DFT results

HfSi2O6 (C222) (+1% uniaxial strain along [010]) was studied in DFT-PBE, where its longest Hf–neighbour distance in the first coordination sphere equals 1.949 Å and its mean lateral strain ε_lat equals -0.344 %. Within DFT-PBEsol, HfZrO4 (hafnium zirconate) (P2_1/m, #11) (ε_[100] = -0.5%, uniaxial) is found to have a longest Hf–neighbour distance in the first coordination sphere of 2.065 Å and a mean lateral strain ε_lat of 0.056 %. Within DFT-PBE, Zr2Hf5N7 (C2/m, #12) (external pressure of 3 GPa) is found to have a longest Hf–neighbour distance in the first coordination sphere of 2.277 Å and a ΔV/V0 of -1.107 %. HfTiO4 (hafnium titanate) (P2/c, #13) ((001) plane strained biaxially by +0.8%) was studied in DFT-PBE, where its longest Hf–neighbour distance in the first coordination sphere equals 2.235 Å and its out-of-plane strain normal to (001) equals -0.616 %. HfSnSi2O8 (Imm2, #44) ((001) plane strained biaxially by +1.6%) was studied in DFT-r2SCAN, where its longest Hf–neighbour distance in the first coordination sphere equals 2.055 Å and its out-of-plane strain normal to (001) equals -0.807 %. Within DFT-r2SCAN, Hf2Mg3O7 (Cmc2_1, #36) ((001) plane strained biaxially by +1.5%) is found to have a longest Hf–neighbour distance in the first coordination sphere of 2.147 Å and an out-of-plane strain normal to (001) of -0.852 %. Within DFT-r2SCAN, HfTi3Si4 (Pmmm) (+3% biaxial strain in the (001) plane) is found to have a longest Hf–neighbour distance in the first coordination sphere of 2.917 Å and an out-of-plane strain normal to (001) of -2.604 %. Within DFT-PBE, HfMgSi2O7 (C2, #5) ((010) plane strained biaxially by +2.4%) is found to have a longest Hf–neighbour distance in the first coordination sphere of 2.177 Å and an out-of-plane strain normal to (010) of -1.977 %. Within DFT-PBE, HfZrTi2O8 (Pm) (+2% uniaxial strain along [001]) is found to have a longest Hf–neighbour distance in the first coordination sphere of 2.161 Å and a mean lateral strain ε_lat of -1.086 %. Ti7HfSi7Ge (Pm, #6) (external pressure of 1.5 GPa) was studied in DFT-r2SCAN, where its longest Hf–neighbour distance in the first coordination sphere equals 2.831 Å and its ΔV/V0 equals -0.960 %. TiHf2S6 (C2/m, #12) ((001) plane strained biaxially by -2%) was studied in r2SCAN+D3(BJ), where its longest Hf–neighbour distance in the first coordination sphere equals 2.527 Å and its out-of-plane strain normal to (001) equals 0.850 %. Within DFT-PBE, HfIr2NiSi4 (Pm) (-0.8% biaxial strain in the (010) plane) is found to have a longest Hf–neighbour distance in the first coordination sphere of 3.213 Å and an out-of-plane strain normal to (010) of 0.810 %. TiHf2NbC4 (C2/m) (-0.8% biaxial strain in the (100) plane) was studied in DFT-r2SCAN, where its longest Hf–neighbour distance in the first coordination sphere equals 2.301 Å and its out-of-plane strain normal to (100) equals 0.405 %. Within DFT-r2SCAN, SnHfTe2Se2 (C2, #5) (ε_[100] = -0.75%, uniaxial) is found to have a longest Hf–neighbour distance in the first coordination sphere of 2.743 Å. Hf4CN3 (Cmmm, #65) (ε_[100] = -1.5%, uniaxial) was studied in DFT-PBEsol, where its longest Hf–neighbour distance in the first coordination sphere equals 2.281 Å and its mean lateral strain ε_lat equals 0.359 %. TiZrHf2O8 (P2/m, #10) (ε_[001] = +1%, uniaxial) was studied in DFT-PBEsol, where its longest Hf–neighbour distance in the first coordination sphere equals 2.085 Å and its mean lateral strain ε_lat equals -0.383 %. HfSiO4 (Cmmm) (-0.75% uniaxial strain along [001]) was studied in DFT-PBE, where its longest Hf–neighbour distance in the first coordination sphere equals 2.111 Å and its mean lateral strain ε_lat equals 0.222 %. SnHf3O8 (Pmm2, #25) (ε_[100] = -2%, uniaxial) was studied in DFT-PBE, where its longest Hf–neighbour distance in the first coordination sphere equals 2.095 Å and its mean lateral strain ε_lat equals 0.819 %. HfTaNbN3 (Imm2) was studied in DFT-PBEsol, where its longest Hf–neighbour distance in the first coordination sphere equals 2.199 Å. Within DFT (LDA), HfW2TiSi4 (Pmm2, #25) is found to have a longest Hf–neighbour distance in the first coordination sphere of 2.969 Å. Within DFT-PBE, FeB-type HfSi (Pnma) (+0.5% uniaxial strain along [100]) is found to have a longest Hf–neighbour distance in the first coordination sphere of 2.902 Å and a mean lateral strain ε_lat of -0.145 %. HfZr2TiO8 (C222) was studied in DFT-r2SCAN, where its longest Hf–neighbour distance in the first coordination sphere equals 2.077 Å. TiZrHf2N4 (P2/m, #10) ((001) plane strained biaxially by +1%) was studied in DFT-PBEsol, where its longest Hf–neighbour distance in the first coordination sphere equals 2.256 Å and its out-of-plane strain normal to (001) equals -0.837 %. ZrHfSr2N4 (C2/m, #12) (ε_[100] = +4.5%, uniaxial) was studied in DFT-PBEsol, where its longest Hf–neighbour distance in the first coordination sphere equals 2.258 Å and its mean lateral strain ε_lat equals -0.728 %.